a film of Pmn21 Cu2MgSiSe4(010) on Pmn21 copper selenophosphate (010) was studied in r²SCAN+rVV10, where its work of interfacial separation equals 0.713 J m⁻², its shortest interfacial contact distance equals 2.38 Å and its interfacial dipole equals -0.0860 eV.
Within r²SCAN+rVV10, R-3m RbErO2(0001) on Fd-3m ZnRh2O4(111) is found to have a work of interfacial separation of 1.37 J m⁻², a shortest interfacial contact distance of 1.86 Å and an interfacial dipole of -3.33 eV.
C2/m AlNbO4(110) on Fm-3m PbS(110), fit 4 was studied in r²SCAN+rVV10, where its work of interfacial separation equals 0.874 J m⁻², its shortest interfacial contact distance equals 2.34 Å and its interfacial dipole equals 0.895 eV.
a film of P42/mnm magnesium fluoride (100) on F-43m aluminum phosphide (110) was studied in r²SCAN+rVV10, where its work of interfacial separation equals 1.01 J m⁻², its shortest interfacial contact distance equals 1.78 Å and its interfacial dipole equals -0.907 eV.
Within r²SCAN+rVV10, a film of P63/mmc magnesium(0001) on P63/mmc Ti2GaN(0001) is found to have a work of interfacial separation of 2.65 J m⁻², a shortest interfacial contact distance of 2.78 Å and a contact potential difference of -1.01 eV.
Within r²SCAN+rVV10, a film of Fm-3m gold(100) on P63/mmc sodium antimonide (0001), coincidence cell 3 (remark: this method failed a lab check: work of separation) is found to have a work of interfacial separation of 0.996 J m⁻².
a film of Pm-3m YAg(111) on Fm-3m nickel(111) was studied in r²SCAN+rVV10, where its work of interfacial separation equals 3.15 J m⁻², its shortest interfacial contact distance equals 2.57 Å and its contact potential difference equals -1.38 eV.
a film of P63/mmc trititanium aluminide (10-10) on P21/c lead sesquioxide (10-2) was studied in r²SCAN+rVV10 (remark: this method failed a lab check: work of separation), where its work of interfacial separation equals 4.78 J m⁻².
Within r²SCAN+rVV10, a film of P21/c strontium metaniobate (101) on I-42d copper indium diselenide (101) is found to have a work of interfacial separation of 0.726 J m⁻², a shortest interfacial contact distance of 2.17 Å and an interfacial dipole of -0.901 eV.
P4/nmm SnO(001) on F-43m ZnS(100) was studied in r²SCAN+rVV10, where its work of interfacial separation equals 0.567 J m⁻², its shortest interfacial contact distance equals 2.86 Å and its interfacial dipole equals -0.972 eV.
Fm-3m Al(110) on Ibam Ba2ZnAs2(010) was studied in r²SCAN+rVV10 (remark: this method failed a lab check: work of separation), where its work of interfacial separation equals 0.885 J m⁻².
a film of P-4m2 InGaP2(112) [zincblende (110)] on I-42d copper indium sulfide (110), coincidence cell 2 was studied in r²SCAN+rVV10, where its work of interfacial separation equals 1.55 J m⁻², its shortest interfacial contact distance equals 2.23 Å and its interfacial dipole equals -0.145 eV.
Fm-3m LaN(100) on Fm-3m MgSe(100) was studied in r²SCAN+rVV10, where its work of interfacial separation equals 1.17 J m⁻², its shortest interfacial contact distance equals 2.39 Å and its interfacial dipole equals -2.53 eV.
Pnma GdGaO3(100) on Ia-3 Gd2O3(110) was studied in r²SCAN+rVV10, where its work of interfacial separation equals 1.76 J m⁻², its shortest interfacial contact distance equals 2.22 Å and its interfacial dipole equals 1.25 eV.
Within r²SCAN+rVV10, Pm-3m Ti3AlN(100) on P42/nmc HfO2(001) (remark: this method failed a lab check: work of separation) is found to have a work of interfacial separation of 2.01 J m⁻².
Within r²SCAN+rVV10, a film of P63/mmc Ti2AlN(0001) on I41md niobium arsenide (101) is found to have a work of interfacial separation of 4.00 J m⁻², a shortest interfacial contact distance of 2.38 Å and a contact potential difference of 0.442 eV.
Within r²SCAN+rVV10, a film of I4/mmm zirconium trialuminide (001) on P63mc indium nitride (10-10) (remark: this method failed a lab check: work of separation) is found to have a work of interfacial separation of 2.46 J m⁻².
F-43m ZnTe(110) on Fm-3m SrSe(100) was studied in r²SCAN+rVV10, where its work of interfacial separation equals 0.256 J m⁻², its shortest interfacial contact distance equals 2.55 Å and its interfacial dipole equals 0.971 eV.
a film of Fm-3m aluminum(111) on P21/c lanthanum oxyorthosilicate (100) was studied in r²SCAN+rVV10 (remark: this method failed a lab check: work of separation), where its work of interfacial separation equals 1.03 J m⁻².
a film of C2/m alumina(100) on Fd-3m germanium(100) was studied in r²SCAN+rVV10, where its work of interfacial separation equals 0.344 J m⁻², its shortest interfacial contact distance equals 2.83 Å and its interfacial dipole equals 0.375 eV.
Pnma PtGe(001) on Cmcm HfGe2(010) was studied in r²SCAN+rVV10, where its work of interfacial separation equals 2.58 J m⁻², its shortest interfacial contact distance equals 2.58 Å and its contact potential difference equals 0.949 eV.
Within r²SCAN+rVV10, a film of Fm-3m aluminum(110) on P63/mmc silver aluminate (10-10) (remark: this method failed a lab check: work of separation) is found to have a work of interfacial separation of 2.20 J m⁻².
Within r²SCAN+rVV10, a film of Fd-3m MgCu2(111) on P63/mmc magnesium(0001), coincidence cell 2 is found to have a work of interfacial separation of 2.36 J m⁻², a shortest interfacial contact distance of 2.52 Å and a contact potential difference of 0.830 eV.
a film of P213 cobalt monosilicide (100) on Im-3m chromium(100) was studied in r²SCAN+rVV10, where its work of interfacial separation equals 4.21 J m⁻², its shortest interfacial contact distance equals 2.35 Å and its contact potential difference equals 0.806 eV.